compound  symmetry  case  functional  remark  result
SnGaHf₄  P4/mcc  1 + 1 superlattice  MS-B86bl  -  reflectance at 589 nm 44.43 %; optical constant n at 589 nm 3.586; absorption index k at 589 nm 2.187; absorption index k at 193 nm 2.781
Nb₂SiC  P6₃/mmc  -  DFT-PBEsol  doubtful: two programs disagree under PBEsol  absorption index k at 589 nm 3.162
Po₃Bi₂  -  isolated sheet, two layers, parallel, Po over a deeper Po  TM  -  CBM depth below vacuum 4.48 eV
BaMg2AuZn  I4mm  -  SCAN  -  calculated energy gap 0.00 eV
ordered Zr₀.₅Ti₀.₅GeO₄  I4̄m2  1 + 1 superlattice  MS2  doubtful  hole effective mass (harmonic mean over directions) 2.275 m0
NiCoMn₂Si₂  Pmc2₁  1 + 1 superlattice  DFT-PBEsol  -  total magnetic moment per atom 0.93 μB per atom
Al₂IrCoBe₈  P4̄m2  2 + 2 superlattice  mBJ  -  calculated energy gap 0.30 eV
MoNbAs₂  Imm2  1 + 1 superlattice  DFT-r2SCAN  -  density ρ 8.351 g/cm^3; mean nearest-neighbour distance 2.581 Å; a-axis length 3.383 Å; lattice parameter b 3.434 Å; c 11.59 Å; average distance between Nb and its 6 nearest neighbours 2.606 Å